Relaxed structures from a DFT study of these cases:
- C on O's site with added H near the interface of amorphous HfO2 on amorphous InGaZn4O7
- C on O's site near the interface of amorphous HfO2 on amorphous InGaZn4O7

They can include metastable forms and reference structures, such as a clean host or a free molecule. Learned potentials proposed many of the starting structures, and made any amorphous part.

A periodic cell (CGa11HHf40In11O156Zn44, charge +3), relaxed in r2SCAN:
264
Lattice="11 0 0 0 11 0 0 0 26.5684" pbc="T T T"
O 4.355 8.513 0.172
O 10.937 7.076 0.566
In 1.54 2.472 0.777
O 2.822 6.433 0.779
O 9.72 9.462 0.906
O 6.741 8.898 0.973
Zn 0.174 10.74 1.014
Zn 7.349 7.057 1.089
O 6.221 5.486 1.316
Zn 5.91 1.716 1.389
O 1.172 4.395 1.402
Zn 2.823 8.355 1.448
O 5.145 10.91 1.543
In 7.971 10.456 1.575
O 1.814 9.919 1.698
Zn 4.501 5.999 1.927
O 10.911 1.514 1.962
Zn 3.334 0.029 2.192
Zn 10.252 7.975 2.173
O 7.809 1.361 2.334
O 2.627 1.863 2.485
O 5.47 3.173 2.566
O 8.955 4 2.588
Zn 5.494 9.129 2.562
Ga 9.348 2.233 2.73
Zn 6.993 4.281 2.658
Zn 1.721 5.617 2.69
O 8.537 7.145 2.742
O 4.228 7.722 2.896
O 3.462 5.278 3.511
Zn 1.004 1.595 3.64
O 0.263 6.49 3.643
O 7.052 9.882 3.612
In 3.827 3.119 3.75
In 9.236 5.555 3.958
O 10.261 9.128 4.021
O 4.061 10.58 4.059
Zn 8.214 8.497 4.195
Zn 5.894 0.21 4.477
O 10.034 1.751 4.468
O 7.272 4.911 4.578
Ga 3.692 6.947 4.59
O 2.245 8.317 4.697
Ga 0.435 7.94 4.829
O 5.209 2.048 5.024
O 1.993 3.03 4.954
Zn 10.126 10.841 4.974
O 1.3 0.235 5.214
Ga 2.776 10.028 5.174
Zn 6.54 3.371 5.407
Zn 1.183 4.76 5.523
O 10.247 4.779 5.707
O 8.396 7.312 5.732
O 5.138 7.4 5.67
O 2.604 5.954 5.974
Zn 6.604 6.142 6.014
Zn 9.678 2.876 6.092
Ga 1.627 1.767 6.307
O 8.919 10.469 6.427
O 6.088 10.913 6.512
O 0.295 7.656 6.644
O 5.405 4.464 6.747
Zn 5.279 9.034 6.727
Zn 4.939 1.52 6.85
O 7.853 2.469 6.77
O 3.317 9.511 6.92
Zn 8.257 8.785 7.101
Ga 7.705 0.626 7.19
O 0.248 2.496 7.191
In 9.703 6.261 7.236
Zn 2.177 7.573 7.163
O 3.06 1.276 7.334
H 0.322 10.293 7.272
Zn 3.769 5.186 7.375
O 7.677 5.562 7.763
O 6.529 8.609 8.172
C 0.371 9.797 8.258
In 6.691 3.841 8.367
Ga 3.103 10.749 8.424
O 3.36 6.87 8.528
O 5.435 2.162 8.608
O 8.964 7.739 8.637
Zn 0.648 3.594 8.777
O 2.611 4.176 8.79
O 10.704 5.29 8.795
O 1.491 9.777 8.826
O 7.929 0.392 9.02
Zn 3.582 2.581 9.279
In 7.056 6.809 9.387
O 4.416 10.084 9.542
Zn 4.286 8.162 9.599
In 10.009 9.087 9.829
O 2.622 0.955 9.943
O 5.488 5.245 9.886
Zn 9.174 1.582 10.014
In 6.733 9.873 9.969
O 0.007 2.342 10.096
O 7.727 3.17 10.212
In 3.116 5.625 10.29
Ga 10.271 6.053 10.394
Zn 6.209 1.928 10.461
O 0.18 7.603 10.74
O 10.394 10.96 10.696
O 5.929 8.03 10.773
Ga 1.02 0.794 10.887
O 8.425 6.207 10.903
O 4.4 2.739 11.078
O 3.422 7.513 11.285
O 8.415 9.254 11.289
O 6.115 0.295 11.367
Zn 5.419 4.318 11.526
In 3.926 10.976 11.544
Zn 8.408 4.374 11.635
O 10.494 4.775 11.723
Zn 1.691 8.322 11.797
O 1.895 10.271 11.888
Zn 10.677 2.899 11.99
O 2.482 4.795 12.118
Zn 9.281 10.752 12.303
O 9.068 1.75 12.388
Zn 2.913 2.783 12.382
Zn 8.205 7.608 12.368
Ga 4.935 7.872 12.527
O 1.168 1.809 12.578
Zn 0.756 5.486 13.036
O 4.835 9.661 13.059
O 3.949 1.141 13.334
Zn 6.434 10.943 13.254
O 5.243 4.25 13.389
O 1.24 7.321 13.421
O 6.553 7.284 13.379
O 8.204 4.277 13.562
Zn 1.177 10.949 13.687
O 10.331 10.102 13.808
Zn 3.537 5.217 13.919
O 9.242 6.891 13.928
O 6.652 1.763 14.039
Ga 8.346 2.461 13.975
O 4.016 7.128 13.98
Zn 6.572 5.405 14.061
Zn 10.626 8.192 14.182
O 7.592 9.792 14.249
O 2.938 3.271 14.357
O 10.94 4.371 14.548
Zn 3.972 10.566 14.631
Hf 4.879 2.414 14.749
O 2.282 9.713 14.82
Hf 1.19 2.848 15.138
Hf 2.42 7.614 15.184
O 9.503 1.704 15.257
Hf 9.285 5.387 15.321
Hf 6.999 8.13 15.37
O 1.216 0.921 15.46
Hf 9.105 10.557 15.475
O 2.645 5.686 15.722
O 7.268 6.113 15.743
O 0.52 7.722 15.907
O 4.765 0.768 16.012
O 5.003 3.815 16.161
O 8.153 3.867 16.18
O 8.712 8.554 16.205
O 7.666 0.492 16.59
O 5.868 9.038 16.734
O 10.591 10.034 16.662
Hf 1.573 10.295 16.849
O 1.797 3.33 16.906
O 2.993 8.64 16.919
O 5.073 6.288 17.096
O 9.774 6.029 17.161
Hf 8.748 2.22 17.257
Hf 3.339 4.793 17.389
Hf 6.529 4.762 17.418
Hf 10.358 7.965 17.537
Hf 5.872 0.071 17.623
O 1.967 0.753 18.088
O 10.218 3.535 18.089
Hf 4.438 7.849 18.092
O 10.08 1.02 18.316
O 7.204 2.868 18.321
O 0.847 9.104 18.498
Hf 0.846 2.293 18.577
O 4.893 4.255 18.65
O 2.954 6.363 18.665
O 7.627 5.869 18.77
O 4.699 9.866 18.81
O 8.933 8.626 18.959
O 7.361 0.201 19.058
O 5.08 1.469 19.186
Hf 9.519 5.155 19.226
O 2.263 3.848 19.262
O 0.176 6.711 19.302
Hf 9.213 10.621 19.602
O 5.574 7.453 19.822
Hf 4.134 3.207 20.161
Hf 7.118 1.977 20.319
Hf 1.718 5.611 20.296
Hf 7.633 7.672 20.268
O 8.584 3.609 20.387
Hf 1.064 8.782 20.422
O 0.544 1.96 20.529
Hf 4.337 10.919 20.488
O 2.377 10.293 20.59
O 10.853 4.64 20.804
O 8.88 1.106 20.879
O 8.881 6.363 20.994
O 10.79 10.278 20.968
O 3.306 1.606 21.144
O 2.534 7.494 21.064
O 5.846 3.363 21.167
O 8.255 9.496 21.273
O 6.085 0.5 21.449
O 3.471 4.87 21.352
Hf 9.923 2.726 21.593
Hf 4.673 7.286 21.692
O 4.692 9.374 21.814
Hf 1.554 0.726 21.859
O 10.915 7.852 22.042
O 6.68 7.918 22.168
O 1.31 5.721 22.469
Hf 10.092 5.885 22.578
O 7.817 2.485 22.719
O 5.74 5.819 22.668
Hf 6.547 9.976 22.681
O 1.573 2.961 22.843
Hf 9.896 9.78 22.848
O 10.778 1.016 22.98
Hf 6.473 3.994 23.031
O 1.424 9.648 22.951
Hf 2.784 4.386 23.248
O 10.211 3.864 23.253
Hf 1.605 7.604 23.345
O 8.215 5.396 23.53
O 3.65 7.319 23.453
O 4.555 3.364 23.64
O 8.249 10.768 23.572
O 2.496 0.792 23.713
O 8.882 8.111 23.728
Hf 7.061 7.03 24.104
O 5.681 0.529 24.258
Hf 0.373 2.379 24.502
O 10.98 6.67 24.512
O 6.067 8.853 24.521
Hf 7.71 1.395 24.641
O 10.693 9.684 24.791
Hf 4.051 1.737 24.854
O 2.468 5.588 24.894
Hf 1.789 10.341 24.933
O 7.088 3.455 25.026
Zn 9.018 4.059 24.951
O 9.468 1.988 25.193
O 2.1 8.346 25.229
O 5.565 6.047 25.294
O 2.302 2.894 25.399
Hf 3.862 7.067 25.497
Hf 9.849 8.05 25.631
O 10.87 4.055 25.722
O 3.603 10.92 25.823
O 8.167 6.998 25.908
O 0.849 0.829 26.031
Hf 5.511 10.089 26.091
O 7.202 0.342 26.35
Zn 5.827 4.309 26.294
Hf 0.981 5.589 26.302
O 4.944 2.553 26.439

A periodic cell (CGa11HHf40In11O156Zn44, charge +2, net moment 1 μB), relaxed in r2SCAN:
264
Lattice="11 0 0 0 11 0 0 0 26.5684" pbc="T T T"
O 4.352 8.553 0.204
O 10.931 7.076 0.552
In 1.454 2.458 0.842
O 2.847 6.429 0.788
O 6.746 8.921 0.933
O 9.699 9.466 0.86
Zn 0.172 10.71 1.026
Zn 7.316 7.058 1.079
O 6.197 5.476 1.334
Zn 5.869 1.76 1.446
O 1.143 4.406 1.449
Zn 2.838 8.339 1.496
In 7.968 10.478 1.571
O 5.136 10.937 1.572
O 1.825 9.916 1.683
O 10.847 1.5 1.999
Zn 4.454 5.925 1.958
Zn 10.165 7.946 2.141
Zn 3.314 0.027 2.231
O 7.774 1.402 2.331
Zn 5.511 9.074 2.51
O 2.564 1.864 2.563
O 5.374 3.215 2.628
O 8.911 4.077 2.614
Ga 9.298 2.311 2.717
Zn 6.941 4.288 2.705
O 8.441 7.207 2.746
Zn 1.623 5.602 2.775
O 4.269 7.663 2.92
O 3.364 5.261 3.591
O 0.174 6.546 3.595
O 7.073 9.888 3.576
Zn 0.943 1.662 3.688
In 3.733 3.108 3.829
O 10.229 9.151 3.94
In 9.127 5.665 4.02
O 4.023 10.495 4.061
Zn 8.195 8.551 4.332
Zn 5.829 0.159 4.382
O 9.978 1.873 4.476
Ga 3.663 6.92 4.623
O 2.236 8.26 4.59
O 7.228 4.793 4.655
Ga 0.425 7.978 4.748
Zn 10.157 10.917 4.753
O 5.093 1.959 5.03
O 1.276 0.123 5.101
O 1.893 2.981 5.137
Ga 2.771 9.929 5.205
Zn 6.356 3.318 5.437
O 8.386 7.142 5.628
Zn 1.109 4.755 5.684
O 10.194 4.911 5.724
O 5.103 7.289 5.721
Zn 9.33 3.148 5.919
O 2.522 5.978 6.112
Zn 6.615 6.085 6.096
Ga 1.608 1.541 6.331
O 9.127 10.468 6.312
O 6.089 10.717 6.378
O 0.242 7.85 6.595
O 7.7 2.353 6.705
Zn 4.905 1.275 6.819
Zn 5.378 8.875 6.805
O 5.409 4.453 6.858
Ga 7.717 0.437 6.976
O 3.219 9.317 6.96
O 3.069 0.984 7.225
H 10.18 1.051 7.208
In 9.513 6.555 7.314
Zn 2.142 7.578 7.322
C 0.007 1.73 7.444
O 10.644 3.018 7.45
Zn 10.323 9.451 7.426
Zn 3.797 5.278 7.472
O 7.682 5.529 7.935
In 6.651 3.662 8.42
O 6.298 8.291 8.409
Ga 2.746 10.54 8.416
O 5.278 2.04 8.559
O 0.891 10.05 8.555
O 10.735 5.682 8.738
O 3.408 6.943 8.724
O 7.649 0.266 8.779
O 2.671 4.197 8.829
O 9.39 8.377 8.79
Zn 0.712 4.063 8.864
Zn 3.441 2.478 9.287
Ga 0.452 1.03 9.425
In 6.813 6.512 9.596
O 4.201 10.212 9.596
Zn 5.759 0.551 9.689
Zn 4.606 8.3 9.666
O 2.272 0.917 9.771
In 7.701 9.383 9.845
O 0.116 2.714 10.043
O 5.38 4.982 10.004
O 10.085 0.169 10.325
In 10.894 9.187 10.339
O 7.46 3.206 10.4
In 3.317 5.608 10.417
Zn 8.324 1.406 10.451
Ga 10.341 6.12 10.467
O 8.496 6.222 10.875
O 0.649 7.343 10.857
O 6.284 8.089 10.931
O 6.953 0.086 11.148
O 4.162 2.225 11.11
Zn 5.661 3.468 11.391
In 3.382 0.093 11.539
O 3.783 7.399 11.528
O 9.034 9.024 11.518
Zn 8.525 4.372 11.637
O 10.527 4.74 11.716
O 1.559 9.975 11.833
Zn 10.797 2.763 11.902
O 2.457 4.776 12.148
Zn 2.067 8.118 12.074
O 9.116 1.739 12.345
Zn 9.46 10.797 12.276
Zn 2.782 2.764 12.429
Zn 8.307 7.512 12.535
Ga 5.208 8.07 12.584
O 4.775 9.871 12.591
O 1.073 1.918 13.036
Zn 6.437 10.88 12.995
Zn 0.648 5.525 13.114
O 5.189 4.078 13.199
O 6.562 7.072 13.404
O 3.722 1.017 13.474
O 8.234 4.195 13.549
O 1.464 7.229 13.662
Zn 1.073 10.972 13.717
O 6.58 1.694 13.844
Zn 3.545 5.046 13.807
Ga 8.3 2.374 13.928
O 9.565 6.755 13.868
O 10.248 10.063 13.876
Zn 6.534 5.155 13.971
Zn 10.777 8.201 14.293
O 7.211 9.616 14.272
O 2.962 3.239 14.443
O 10.965 4.353 14.629
O 4.523 8.206 14.601
Zn 4.09 10.321 14.587
Hf 4.827 2.268 14.723
O 2.198 9.792 14.862
Hf 1.133 2.751 15.044
O 9.364 1.583 15.206
Hf 9.298 5.335 15.332
Hf 2.584 7.772 15.375
Hf 8.779 10.361 15.387
O 3.064 5.81 15.502
Hf 6.54 7.884 15.513
O 7.284 5.941 15.618
O 0.997 0.913 15.651
O 4.776 0.706 16.021
O 5.089 3.815 16.059
O 0.649 7.917 16.094
O 8.484 8.38 16.122
O 8.216 3.797 16.205
O 7.564 0.485 16.552
O 10.293 10.007 16.614
O 1.845 3.364 16.852
Hf 1.346 10.313 16.887
O 5.369 6.578 17.002
O 5.861 9.124 16.968
O 9.82 6.041 17.138
O 2.924 8.786 17.147
Hf 8.759 2.11 17.225
Hf 3.385 4.691 17.203
Hf 6.606 4.726 17.371
Hf 10.132 8.043 17.46
Hf 5.859 0.081 17.669
O 1.972 0.72 18.113
O 10.251 3.524 18.07
Hf 4.479 7.928 18.18
O 10.155 1.029 18.306
O 7.24 2.861 18.313
O 2.994 6.274 18.41
Hf 0.91 2.314 18.534
O 4.899 4.278 18.531
O 0.39 9.365 18.618
O 7.676 5.819 18.746
O 8.778 8.642 18.928
O 7.476 0.259 19.019
O 4.743 9.876 18.96
O 5.095 1.488 19.218
O 2.315 3.816 19.25
Hf 9.557 5.117 19.197
O 0.276 6.824 19.34
Hf 9.341 10.599 19.562
O 5.603 7.407 19.847
Hf 4.183 3.218 20.105
Hf 1.814 5.658 20.155
Hf 7.187 1.965 20.312
Hf 7.644 7.671 20.295
O 8.634 3.611 20.376
Hf 1.048 8.752 20.385
O 0.614 1.985 20.526
O 2.379 10.294 20.552
Hf 4.341 10.947 20.557
O 10.922 4.66 20.758
O 2.682 7.543 20.764
O 8.957 1.091 20.858
O 8.948 6.377 20.957
O 10.85 10.309 21.046
O 5.89 3.389 21.126
O 3.319 1.65 21.181
O 3.576 4.988 21.235
O 8.316 9.486 21.29
O 6.141 0.492 21.443
Hf 9.984 2.713 21.571
Hf 4.669 7.324 21.693
Hf 1.571 0.696 21.829
O 4.677 9.405 21.892
O 10.932 7.941 22.072
O 6.682 7.946 22.177
O 1.379 5.872 22.37
Hf 10.184 5.862 22.493
O 7.847 2.49 22.69
O 5.733 5.843 22.696
Hf 6.545 10.001 22.721
Hf 9.845 9.82 22.83
O 10.826 1.102 22.948
O 1.72 3.206 22.968
Hf 6.527 4.016 22.988
O 1.642 9.681 22.979
O 10.279 3.892 23.21
Hf 2.948 4.625 23.172
O 3.568 7.221 23.416
Hf 1.545 7.683 23.43
O 8.253 5.43 23.468
O 8.246 10.817 23.582
O 4.61 3.425 23.654
O 2.368 0.95 23.775
O 8.83 8.189 23.77
Hf 7.074 7.031 24.101
O 5.687 0.544 24.252
Hf 0.508 2.413 24.478
O 10.972 6.667 24.501
O 6.018 8.843 24.534
Hf 7.736 1.449 24.657
O 10.767 9.627 24.715
Hf 4.044 1.827 24.866
Zn 9.091 4.075 24.89
O 2.488 5.586 24.936
O 7.145 3.511 24.992
Hf 1.823 10.383 24.962
O 9.522 2.019 25.12
O 5.567 6.084 25.313
O 2.128 8.367 25.282
Hf 3.865 7.103 25.519
O 2.357 2.855 25.593
Hf 9.836 8.056 25.622
O 10.922 4.046 25.72
O 3.627 10.963 25.792
O 8.173 6.968 25.91
O 0.816 0.808 26.058
Hf 5.521 10.126 26.081
O 7.229 0.35 26.337
Zn 5.877 4.344 26.266
Hf 1.003 5.583 26.329
O 5.051 2.564 26.421

A periodic cell (CGa11HHf40In11O156Zn44, net moment 1 μB), relaxed in r2SCAN:
264
Lattice="11 0 0 0 11 0 0 0 26.5684" pbc="T T T"
O 4.373 8.578 0.17
O 10.935 7.098 0.553
O 2.913 6.426 0.711
In 1.438 2.505 0.823
O 9.706 9.484 0.87
O 6.744 8.941 0.959
Zn 7.331 7.085 1.125
Zn 0.168 10.745 1.057
O 6.186 5.507 1.316
Zn 5.885 1.798 1.455
O 1.191 4.453 1.473
Zn 2.882 8.326 1.51
O 1.874 9.928 1.525
O 5.191 10.975 1.519
In 7.973 10.487 1.613
O 10.854 1.542 2.01
Zn 4.435 5.912 1.993
Zn 3.349 0.044 2.127
Zn 10.14 7.949 2.178
O 7.788 1.428 2.338
O 2.642 1.866 2.426
O 5.348 3.268 2.578
Zn 5.527 9.087 2.584
O 8.898 4.09 2.687
Zn 6.932 4.32 2.702
Ga 9.308 2.326 2.814
O 8.424 7.243 2.773
O 4.259 7.673 2.915
Zn 1.523 5.478 2.98
Zn 1.037 1.681 3.632
O 3.343 5.299 3.627
O 0.118 6.576 3.592
O 7.073 9.921 3.598
In 3.742 3.108 3.81
O 10.262 9.211 3.935
O 4.094 10.481 3.954
In 9.041 5.718 4.093
Zn 5.861 0.232 4.374
O 10.014 1.882 4.531
O 2.225 8.302 4.549
O 7.098 4.88 4.619
Zn 8.279 8.762 4.562
Ga 3.607 6.948 4.666
Ga 0.421 7.997 4.743
O 1.942 2.969 4.945
Zn 10.288 10.948 4.914
O 1.379 0.198 4.963
O 5.147 2.009 5.024
Ga 2.805 9.982 5.11
Zn 6.438 3.347 5.487
O 8.298 7.191 5.677
O 5.062 7.337 5.731
O 10.117 4.998 5.781
Zn 1.124 4.662 5.89
Zn 9.622 3.11 6.106
Zn 6.562 6.132 6.106
O 8.9 10.287 6.143
O 2.456 6.073 6.205
Ga 1.355 1.619 6.373
O 6.038 10.811 6.39
O 0.151 7.912 6.554
O 7.815 2.402 6.727
Zn 5.385 8.959 6.729
Zn 4.738 1.302 6.77
Ga 7.71 0.469 6.939
O 5.373 4.489 6.876
O 3.319 9.476 6.863
O 0.459 3.166 7.036
O 2.899 1.169 7.332
H 9.943 1.187 7.322
In 9.506 6.597 7.313
C 10.901 0.677 7.445
Zn 10.402 9.59 7.425
Zn 3.74 5.304 7.497
Zn 2.035 7.73 7.502
O 7.661 5.532 7.966
O 6.374 8.345 8.34
In 6.614 3.664 8.418
Ga 2.679 10.553 8.393
O 5.253 2.036 8.51
O 1.294 9.298 8.643
O 7.707 0.293 8.756
Zn 0.661 3.966 8.797
O 10.701 5.646 8.753
O 3.445 6.979 8.828
O 9.445 8.438 8.752
O 2.648 4.206 8.9
Zn 3.326 2.396 9.191
Ga 0.233 1.012 9.344
Zn 4.659 8.395 9.434
Zn 5.762 0.562 9.63
In 6.769 6.49 9.596
O 4.182 10.28 9.555
O 2.053 0.834 9.784
In 7.744 9.373 9.787
O 10.717 2.674 9.884
O 5.358 4.947 10.014
In 10.97 9.044 10.333
Zn 8.303 1.384 10.436
O 7.387 3.155 10.411
In 3.303 5.568 10.449
O 10.142 10.982 10.416
Ga 10.301 6.002 10.484
O 6.068 8.036 10.844
O 8.445 6.172 10.889
O 4.081 2.142 11.033
O 0.59 7.197 11.027
O 6.92 0.019 11.099
Zn 5.583 3.398 11.351
In 3.33 0.036 11.495
O 8.963 8.921 11.503
Zn 8.448 4.306 11.634
O 10.438 4.628 11.739
Zn 10.782 2.671 11.803
O 1.597 9.833 11.889
O 2.304 4.636 12.083
O 3.724 6.941 12.076
Zn 2.08 7.996 12.175
O 9.083 1.655 12.315
Zn 9.43 10.688 12.256
Zn 2.749 2.705 12.396
Zn 8.31 7.44 12.551
Ga 5.182 7.992 12.557
O 4.71 9.78 12.564
Zn 6.382 10.815 12.942
O 1.028 1.857 12.994
Zn 0.592 5.47 13.089
O 5.148 4.044 13.158
O 3.71 0.973 13.447
O 6.553 7.061 13.409
O 8.186 4.144 13.561
Zn 3.495 5.142 13.623
Zn 1.054 10.909 13.691
O 6.541 1.645 13.793
O 1.394 7.152 13.768
Ga 8.267 2.314 13.88
O 9.547 6.705 13.888
O 10.222 10.008 13.879
Zn 6.485 5.121 13.964
Zn 10.752 8.156 14.329
O 7.167 9.614 14.277
O 2.953 3.238 14.399
O 10.937 4.3 14.644
Zn 4.075 10.293 14.581
Hf 4.803 2.259 14.681
O 4.521 8.241 14.709
O 2.18 9.755 14.872
Hf 1.14 2.723 15.002
O 9.316 1.551 15.188
Hf 9.276 5.287 15.336
O 3.107 5.786 15.438
Hf 2.585 7.745 15.412
Hf 8.745 10.351 15.37
Hf 6.508 7.868 15.522
O 0.981 0.887 15.621
O 7.257 5.916 15.608
O 4.761 0.705 16.014
O 5.103 3.789 16.035
O 8.466 8.368 16.11
O 8.198 3.778 16.228
O 0.648 7.961 16.153
O 7.534 0.477 16.546
O 10.247 10.017 16.624
O 1.847 3.336 16.824
Hf 1.308 10.291 16.869
O 5.366 6.571 17.014
O 5.873 9.111 17.009
Hf 3.393 4.664 17.127
O 9.811 6.04 17.124
Hf 8.736 2.084 17.224
O 2.904 8.784 17.185
Hf 6.599 4.718 17.372
Hf 10.093 8.045 17.459
Hf 5.842 0.078 17.664
O 1.946 0.702 18.095
O 10.252 3.523 18.06
Hf 4.469 7.925 18.193
O 10.147 1.037 18.304
O 7.235 2.855 18.325
O 2.975 6.237 18.344
Hf 0.906 2.308 18.522
O 4.884 4.266 18.504
O 0.331 9.386 18.643
O 7.678 5.807 18.742
O 8.747 8.65 18.922
O 7.483 0.269 19.012
O 4.727 9.878 18.968
O 5.086 1.484 19.212
O 2.306 3.795 19.245
Hf 9.56 5.11 19.188
O 0.28 6.83 19.331
Hf 9.352 10.596 19.565
O 5.618 7.411 19.842
Hf 4.181 3.219 20.09
Hf 1.829 5.658 20.112
Hf 7.197 1.97 20.316
Hf 7.648 7.678 20.305
O 8.643 3.618 20.371
Hf 1.055 8.753 20.379
O 0.617 1.98 20.52
O 2.383 10.294 20.562
Hf 4.345 10.954 20.563
O 10.932 4.661 20.745
O 2.727 7.551 20.668
O 8.971 1.099 20.851
O 8.962 6.386 20.948
O 5.891 3.397 21.113
O 10.864 10.318 21.057
O 3.323 1.653 21.184
O 3.575 4.99 21.21
O 8.336 9.494 21.288
O 6.15 0.5 21.438
Hf 9.995 2.723 21.57
Hf 4.677 7.345 21.685
Hf 1.574 0.699 21.839
O 4.691 9.421 21.898
O 10.947 7.956 22.07
O 6.692 7.965 22.175
O 1.396 5.903 22.336
Hf 10.202 5.877 22.483
O 7.857 2.513 22.669
O 5.745 5.855 22.657
Hf 6.567 10.019 22.73
Hf 9.867 9.836 22.846
O 10.831 1.122 22.946
O 1.728 3.218 22.946
Hf 6.537 4.035 22.98
O 1.644 9.692 23.007
O 10.297 3.915 23.206
Hf 2.95 4.641 23.154
O 3.572 7.254 23.391
O 8.271 5.457 23.458
Hf 1.542 7.687 23.457
O 4.619 3.445 23.636
O 8.269 10.855 23.563
O 2.358 0.965 23.788
O 8.836 8.224 23.778
Hf 7.093 7.051 24.105
O 5.719 0.564 24.241
Hf 0.535 2.429 24.476
O 10.961 6.687 24.496
O 6.049 8.864 24.526
Hf 7.751 1.468 24.67
O 10.773 9.647 24.733
Hf 4.062 1.848 24.864
Zn 9.127 4.099 24.892
O 2.462 5.634 24.881
O 7.174 3.54 24.978
Hf 1.838 10.397 25.003
O 9.542 2.057 25.105
O 5.58 6.087 25.27
O 2.133 8.373 25.293
Hf 3.889 7.123 25.508
O 2.39 2.886 25.578
Hf 9.837 8.081 25.649
O 10.973 4.065 25.735
O 3.657 10.989 25.777
O 8.168 6.997 25.92
O 0.816 0.843 26.052
Hf 5.556 10.145 26.096
O 7.298 0.338 26.32
Zn 5.908 4.371 26.269
O 5.108 2.573 26.385
Hf 1.047 5.626 26.366
